DFT results

Formula & Symmetry & Functional & Result \\
\hline
Mn5(AsO4)3Cl & P63/m & Boltzmann equation in r2SCAN+U & wave-like tunneling fraction of the lattice thermal conductivity at room temperature from the Boltzmann transport equation with r2SCAN+U 22.62 %; average frequency-normalised phonon broadening at room temperature from r2SCAN+U Boltzmann transport calculations 3.30 % \\
ilmenite-type zinc metagermanate & R-3, rhombohedral & Boltzmann equation in the hybrid HSE06 & HSE06 BTE fraction of phonon thermal conductivity arising from intermode tunneling at room temperature 4.26 %; max/min LTC anisotropy at room temperature (DFT-HSE06 + BTE) 1.59; lattice thermal conductivity along the least conductive direction at room temperature (BTE, HSE06) 6.38 W m⁻¹ K⁻¹; phonon ⟨Γ/ω⟩ at room temperature (HSE06, BTE) 1.85 %; orientation-averaged phonon thermal conductivity at room temperature calculated with the HSE06 hybrid functional 8.91 W m⁻¹ K⁻¹ \\
cesium manganese vanadium oxide Cs3Mn3V4O16 & P-1, triclinic & r2SCAN+U & Λ50 (r2SCAN+U phonon BTE, 300 K) 2.1 nm; four-phonon contribution to the total scattering rate of heat-carrying phonons at room temperature (BTE, r2SCAN+U) 20.5 %; r2SCAN+U isotope effect P = κ_pure/κ_nat − 1 on the lattice thermal conductivity at room temperature 0.2 % \\
(01-12)-oriented Pr2SeS2 surface & P-3m1, trigonal & r²SCAN & surface energy per unit area 0.56 J m-2 \\